Simulation summary

Calculations on tetragonal NpCl4 (I41/amd) with PBEsol+U yield a net magnetization of 0.60 μB per atom.